Computed values

crystal	space group	case	functional	remark	result
diamond (carbon)	-	Pd at a substitutional site (PdC), defect charge -1, spin moment 3 μ_B, phonon-electron scattering not included	HSE06 (partly with r2SCAN force constants) + T-matrix and Boltzmann transport	the same calculation in r2SCAN missed its lab check on dopants that give free carriers; leaves out scattering by the defect's spin or reorientation; from a small supercell, whose images affect the defect strongly	critical defect density n_c for a 10% loss of lattice thermal conductivity (LTC) at room temperature 1.3e+18 cm^-3; critical defect density n_c for a 50% loss of lattice thermal conductivity (LTC) at room temperature 1.9e+19 cm^-3
bare W(110) slab	-	reaction SiH2(NEt2)2 → SiH2(NEt2)* + NEt2* (SiH2(NEt2)2 = bis(diethylamino)silane), at a gas pressure of 10 Pa, in a 1.13 nm² simulation cell	transition-state theory on r2SCAN+rVV10	this method missed its lab check on sticking probabilities; crowded by its periodic images; with estimated vibrations	log10 of the attempt frequency for reaction from the adsorbed state in s⁻¹ at 250 °C 14.1; decadic logarithm of the rate coefficient in s⁻¹ for reaction out of the adsorbed state at 250 °C 10.5
second transition structure in the reaction where the OH⁻ anion cleaves the Si–N bond of Si(OH)3–NH2 (a molecular model of silicon nitride) in water	-	3 further explicit waters, etchant at 1 mol/L, associative path; at this point: H transfer	ωB97M-V/SMD//B3LYP-D4	-	Si–N(leaving group) Wiberg bond index 0.55; intrinsic atomic orbital (IAO) charge on the Si center 1.84 e; leaving N atom charge (IAO) -0.91 e
w-aluminum nitride	-	vacancy on the Al sublattice (VAl), charge 0, spin 3/2, about C3v symmetry, nucleus: Al with 4 N at 1.86 to 1.89 Å, 1.86 Å from the atom with the most spin, mean of 6 alike	DD-PBE0 on HSE06 geometries	-	²⁷Al quadrupolar coupling constant -2.69 MHz; net unpaired spin inside the atomic Voronoi polyhedron -0.001 electrons
Ga-doped 4H-SiC (P6₃mc, 1.56% of C sites substituted, 7.6×10²⁰ cm⁻³)	-	neutral dopant in a periodic supercell, hexagonal site with 4 Si neighbors, undoped r2SCAN lattice parameters, 3m site symmetry, without SOC	LAK on r2SCAN geometries	not checked against measurements; another form is close in energy, and other methods may prefer it; one dopant per cell can't show mixed charge states	number of free carriers per dopant atom in the host bands 0.00
OH-terminated α-cristobalite SiO2(101), 4.9 single SiOH/nm²	-	reaction O-Ru(C5H5)* + H2O → O-Ru(OH)* + CpH (co-reactant's ligand exchange; following O-H* + RuCp2 → O-Ru(C5H5)* + CpH; the grafted Ru is bonded to one O and one OH of the surface), 1.63 nm² supercell	ωB97M-V//r2SCAN+rVV10	r2SCAN+rVV10 missed its lab check on barriers; a lower path may exist; a spin crossing wasn't calculated	E_a (relative to the adsorbed state) 1.87 eV; ΔE‡ measured from the infinitely separated reactants 0.93 eV; reverse barrier height with respect to an intermediate 0.56 eV; overall kinetic barrier for reaction and desorption (largest cumulative climb between any state and a later one) 3.31 eV
a-Al2O3 (7.2 OH/nm²)	-	Mo(CO)6 adsorbed on a full inhibitor layer of pivalic acid (bound by tBuCOOH + OH* → C5H9O2* + H2O; 3.6 per nm²), at a gas pressure of 10 Pa, in a 1.11 nm² simulation cell	transition-state theory on r2SCAN+rVV10	not checked against measurements; one patch of a glass that a learned potential made; the slab has a lower form; with estimated vibrations	log10(equilibrium coverage) of the molecularly adsorbed species at 250 °C, as a fraction of sites and with reactions neglected -9.8
zinc-blende gallium(III) phosphide	No. 216	Ga-site Au (AuGa), total magnetization (μB): 3 for q = +1, 2 for q = 0	hybrid DFT (HSE06)	the spin is unsure; such values missed their lab check	0 K emission peak width (FWHM) for capture of a CBM electron by the +1 charge state 0.13 eV
gaseous W(CO)5(N2)	-	name: pentacarbonyl(dinitrogen)tungsten	binary-encounter-Bethe (BEB) theory on Hartree-Fock orbitals with an ωB97M-V threshold	not checked against measurements; its ionization threshold is unsure; Hartree-Fock's electronic state may differ from DFT's	total electron impact ionisation cross-section at 8 eV 0.0111 Å²; total electron impact ionisation cross-section at 10 eV 1.04 Å²; total electron impact ionisation cross-section at 12 eV 2.12 Å²; total electron impact ionisation cross-section at 15 eV 3.45 Å²; total electron impact ionisation cross-section at 20 eV 6.09 Å²; total electron impact ionisation cross-section at 30 eV 12.3 Å²
Si0.5Ge0.5(100), with OH on each dimer's Si and H on its Ge, on alternate sides of the row	-	reaction O-H* + SiMe3(NMe2) → O-SiMe3* + HNMe2 (first ligand exchange), 1.22 nm² supercell	ωB97M-V//r2SCAN+rVV10 with a CCSD(T) cluster correction	r2SCAN+rVV10 missed its lab check on barriers; one random arrangement of the alloy	E_a (relative to the adsorbed state) 0.44 eV; ΔE‡ measured from the infinitely separated reactants -0.35 eV; reverse barrier from the adsorbed products 1.05 eV
gas-phase dissociative ionization e⁻ + C3H6 → allyl⁺ + H + 2 e⁻	-	parent molecule: propene, allyl: allyl radical	B2GP-PLYP-D3(BJ)//ωB97X-D3(BJ)	this method's mean absolute error is over its lab check's limit	thermochemical threshold at 0 K 11.62 eV
amorphous InGaZnO4 of low density (5.24 g/cm³)	-	O atom (bonded to 1 In, 1 Ga and 1 Zn at 1.87 to 2.11 Å), defect-free, quenched sample 4	r2SCAN with semicore states	such values missed their lab check; a learned potential made the glass	electric quadrupole coupling constant C_Q of the O-17 nucleus 4.35 MHz
TiN (100), bare	-	reaction Ru(EtCp)2 → C14H17Ru* + H* (by C-H scission, on the surface's metal atoms; Ru(EtCp)2 = bis(ethylcyclopentadienyl)ruthenium) at a full inhibitor layer of butanethiol (bound by BuSH → C4H9S* + ½ H2; 5.6 per nm²), surface cell area 1.78 nm²	optB88-vdW//r2SCAN+rVV10	not checked against measurements; from a constrained structure, not a true saddle; the inhibitors move aside, over an unknown barrier; the reference layer relaxed to a lower form	transition-state level, with the zero of energy at the separated reactants 3.56 eV; shift of the transition-state energy by the inhibitor, inhibited less uninhibited surface, each at its best site 3.35 eV
an O vacancy with added N near the interface of amorphous HfO2 on amorphous In2O3	-	1.0 Å into the amorphous HfO2 from interface 1	hybrid DFT (HSE06)	one site in one model; this method missed its lab check	A_iso(14N) of the atom with the highest spin population, q = 0 22.5 MHz
reaction Co(CH3CH(CH2)CH3)(tmeda)Cl* → Co(tmeda)Cl* + CH3CH(CH2)CH3* on Al/Co-terminated CoAl(110)	-	tmeda: tetramethylethylenediamine	optB88-vdW//rev-vdW-DF2	this method puts whole depositions too far uphill; a bond is so stretched that an adsorbate may be little more than its pieces	reaction energy relative to isolated adsorbed species, without coadsorbate interactions -0.60 eV
gaseous AlH2(NMe2)	-	name: (dimethylamido)dihydridoaluminium	r2SCAN-D4//ωB97X-D3(BJ)	not checked against measurements; the ion is at best metastable	AEA 0.15 eV; anion VDE 0.72 eV
electron-attachment-induced fragmentation of vapor-phase WO2S into WO2⁻ and neutral S	-	-	PBE0-D3(BJ)//ωB97X-D3(BJ)	not checked against measurements	thermochemical threshold at 0 K 2.40 eV
H-covered Ge(001)-2×1, with one B atom as the first atom's partner in its dimer	-	reaction H* + H* → H2(g) (recombinative desorption) at neighbouring atoms of two dimers in one row (Ge-H and Ge-H), no H on B, 2.56 nm² cell	transition-state theory on HSE06-D3(BJ)//r2SCAN+rVV10 with a ωB97M-V cluster correction	r2SCAN+rVV10 missed its lab check on barriers	log₁₀ of the first-order rate constant for barrier crossing at 300 °C, in s⁻¹ -5.4; log₁₀ of the first-order rate constant for barrier crossing at 400 °C, in s⁻¹ -2.6; log₁₀ of the first-order rate constant for barrier crossing at 500 °C, in s⁻¹ -0.6
polar orthorhombic (Pca21) ZrO2 with Sm on 18.8% of the cation sites and compensating vacancies on 4.69% of the O sites	-	stress-free, one quasi-random Zr26Sm6O61 cell	DFT (PBEsol)	not checked against measurements; the polar phase is strongly distorted	unit-cell edge length a 5.254 Å; b-axis lattice constant 5.144 Å; unit-cell parameter c 5.171 Å
H2O(ads) on Ir(211)	-	-	RPBE//rev-vdW-DF2	the same calculation in rev-vdW-DF2 missed its lab check on binding energies	ΔG of adsorption at 200 °C and a pressure of 10 Pa, harmonic adsorbate model 0.77 eV; ΔG of adsorption at 300 °C and a pressure of 10 Pa, harmonic adsorbate model 0.97 eV; ΔG of adsorption at 400 °C and a pressure of 10 Pa, harmonic adsorbate model 1.17 eV
beta-Si3N4	P63/m	interstitial Ir, net spin 1 μB at charge +2 and 2 μB at charge +1	hybrid DFT (HSE06)	-	configuration-coordinate difference ΔQ between the q = +2 and q = +1 equilibrium geometries 1.88 amu^½ Å; largest atomic displacement between the +2 and +1 charge states 0.21 Å
gaseous 1-ethylcyclopentadiene (EtCpH)	-	C atom (bonded to 3 C), isolated molecule	r2SCAN+rVV10	-	length of the shortest carbon–carbon bond 1.35 Å; upper end of the C–C bond-length range 1.50 Å
gas-phase reaction Al(CH3CH(CH2)CH3)F2 → Al(CH3CHCH2)F2 + CH3	-	-	a collision-limit estimate on CCSD(T)//PBE0-D3(BJ) with Lindemann falloff	not checked against measurements	lg(k_upper / s⁻¹) at 300 °C, 100 Pa of N2 -11.5
SiClCH2CHCH2* → SiCH2CHCH2* + Cl* on Co/Si-terminated CoSi(100)	-	-	RPBE//rev-vdW-DF2	close to its periodic image, so may depend on the cell's size	activation barrier relative to the adsorbed reactant 0.37 eV
EtSH adsorbed on hydroxylated wurtzite ZnO(10-10), with 3.0 terminal OH, 3.0 bridging OH and 3.0 H2O per nm²	-	coverage 0.75 per nm², intact	r2SCAN+rVV10	at best metastable, as a reacted form is lower in r2SCAN+rVV10	slab deformation energy 0.04 eV; adsorbate distortion energy 0.00 eV; interaction energy between the deformed adsorbate and the deformed surface -0.58 eV; nonlocal dispersion contribution to the adsorption energy -0.28 eV
amorphous In-Ga-Zn-O (In:Ga:Zn = 2:2:1)	-	In atom (with a share of the trapped electrons; neighbours O at 2.15, 2.18, 2.27, 2.31 and 2.39 Å; nearest metal In at 2.83 Å; 2.74 Å from the defect) at interstitial H (charge -1; as a hydroxyl; nearest metals Ga at 2.4 Å, In at 2.6 Å, In at 2.7 Å, In at 3.2 Å and In at 3.2 Å)	DFT (r2SCAN)	not checked against measurements; a learned potential made the glass; metals trap two of the electrons, and in HSE06 such forms are almost never as stable as charge +1; includes a lasting rearrangement of the glass; without the cell's charged background, about 0.2 eV higher per unit of positive charge; with the core hole its sign may differ	initial-state In 1s core-level binding energy shift relative to the In average in the defect-free film 0.19 eV; initial-state ΔBE(In 1s) vs. the same atom without the defect 0.43 eV
cubic NbC (niobium(IV) carbide)	No. 225	migration of the H interstitial, highest saddle point along the three-dimensional migration path, H adjacent to 4 C and 3 Nb	DFT (r2SCAN)	-	minimum H-C distance 1.76 Å; minimum H-Nb distance 1.88 Å; distance between the H atom and the closest C site of the perfect lattice 1.63 Å; H jump distance 0.88 Å
adatom of H on free-standing puckered monolayer GeSe	-	-	rev-vdW-DF2	a carrier spreads over the cell; one charge is never the lowest in HSE06 (negative U); its spin or shape changed in this method; such values missed their lab check	(+/0) donor level above the valence band 0.42 eV; (+/0) donor level below the conduction band 0.77 eV; defect level ε(+1/0) with respect to the vacuum level -4.29 eV; (0/−) acceptor level above the valence band 0.79 eV; (0/−) acceptor level below the conduction band 0.40 eV; defect level ε(0/-1) with respect to the vacuum level -3.92 eV
Al(CH3)F(ads) → Al(CH3)(ads) + F(ads) on Al-terminated Al3Ta(110)	-	-	harmonic transition-state theory on rev-vdW-DF2	this method missed its lab check on barriers	lg(k_fwd/s⁻¹) at 200 °C 6.5; lg(k_fwd/s⁻¹) at 300 °C 7.8; lg(k_fwd/s⁻¹) at 400 °C 8.8; log10 k_b (s⁻¹ per site, unit coverages) at 300 °C 13.1
hydrogen transfer from adsorbed CH3C to the N-terminated ε-TaN(10-11) surface to form adsorbed CH2C	-	-	r2SCAN+rVV10//rev-vdW-DF2	the same calculation in rev-vdW-DF2 missed its lab check; the barrier may be too low, as DFT didn't follow the whole path; the saddle is mainly another motion than the bond's breaking	activation barrier relative to the adsorbed reactant 0.90 eV
δ-Pd2Al3	P-3m1	r2SCAN structure	DFT (PBEsol)	-	ballistic conductance per unit area across the (0001) plane 0.453 ×10¹⁵ S/m²; ballistic conductance per unit area across the (10-10) plane 0.566 ×10¹⁵ S/m²; ballistic conductance per unit area across the (11-20) plane 0.556 ×10¹⁵ S/m²; ballistic conductance per unit area across the (10-11) plane 0.540 ×10¹⁵ S/m²
hydroxylated m-HfO2(001) (7.6 bridging OH nm⁻²)	-	reaction O-H* + Ti(OiPr)4 → O-Ti(OiPr)3* + iPrOH (first ligand exchange), 1.06 nm² supercell	r2SCAN+rVV10	crowded by its periodic images	zero-point correction to E_a from the adsorbed state -0.12 eV; ΔE_ZPE of the TS with respect to the separated reactants -0.11 eV